{"formula": "[WF₅(H₂O)]− in water", "case": "octahedrally coordinated, triplet spin state", "xc": "ωB97M-V/SMD//B3LYP-D4 with no outer waters", "smallest Wiberg bond order among the W–F bonds": 0.54, "largest Wiberg index of any bond between tungsten and fluorine": 0.60, "W–O(water) Wiberg bond order": 0.32}